First-principles data

Zr2TiNi9 [P4/mmm], V_Zr⁰ center, 48-atom cell, from the pure elements by PBEsol -> defect formation enthalpy ΔHf 3.0 eV
InGa5Te3Se3, Se_Te⁰ center (site 1 of 3) in a sheet, 36-atom cell by PBEsol -> E_vac − E_CBM 3.7 eV